{"formula": "Ni3InSn2", "sg": "P6/mmm", "xc": "PET-OMat-S (machine-learned potential)", "lowest optical-branch frequency at the BZ center (negative for an imaginary mode) [cm-1]": 80.41}
{"formula": "La2YO3", "sg": "#164", "xc": "DFT (r2SCAN)", "lowest optical-branch frequency at the BZ center (negative for an imaginary mode) [cm-1]": 103.6}
{"formula": "ZnP2 (zinc diphosphide)", "sg": "#194", "xc": "optB88-vdW", "lowest optical-branch frequency at the BZ center (negative for an imaginary mode) [cm-1]": 49.94}
{"formula": "TaNi6Cd", "sg": "#123", "case": "with the lattice vectors of TaNi6In", "xc": "MACE-MPA-0 (machine-learned potential)", "lowest optical-branch frequency at the BZ center (negative for an imaginary mode) [cm-1]": 102.8}
{"formula": "FrRbAg2Te2", "sg": "#164", "xc": "HISS", "lowest optical-branch frequency at the BZ center (negative for an imaginary mode) [cm-1]": 34.07}
{"formula": "WTi4", "sg": "#12", "xc": "DFT-PBEsol", "lowest optical-branch frequency at the BZ center (negative for an imaginary mode) [cm-1]": 105.1}
{"formula": "RbCaSbCl6", "sg": "#149", "xc": "DFT (r2SCAN)", "lowest optical-branch frequency at the BZ center (negative for an imaginary mode) [cm-1]": 29.80}
{"formula": "Mn3Ga2Al", "sg": "#65", "xc": "DFT-PBEsol", "lowest optical-branch frequency at the BZ center (negative for an imaginary mode) [cm-1]": 161.4}
{"formula": "A15 V3Ir", "sg": "Pm-3n", "case": "+2.25% shear strain between [001] and [110]", "xc": "PET-OMat-S (machine-learned potential)", "lowest optical-branch frequency at the BZ center (negative for an imaginary mode) [cm-1]": 129.6}
{"formula": "CsKRb2Mg4P4", "sg": "#107", "case": "+2% equibiaxial strain in (100)", "xc": "r2SCAN+D3(BJ)-ATM", "lowest optical-branch frequency at the BZ center (negative for an imaginary mode) [cm-1]": 59.94, "average high-frequency dielectric constant": 5.527, "long-wavelength index of refraction (isotropic average)": 2.351}
{"formula": "CoTe5", "sg": "#10", "xc": "hybrid DFT (HSE06)", "remark": "doubtful: it relaxed to a cell whose proportions differ from the given one's by over 8%", "lowest optical-branch frequency at the BZ center (negative for an imaginary mode) [cm-1]": -65.33}
{"formula": "rhombohedral LaFeO3", "sg": "R-3c", "case": "-1.2% biaxial strain in the (0001) plane", "xc": "DFT-PBEsol", "remark": "doubtful: the run may have ended in a false, metastable or unconverged electronic or spin state", "lowest optical-branch frequency at the BZ center (negative for an imaginary mode) [cm-1]": -1329}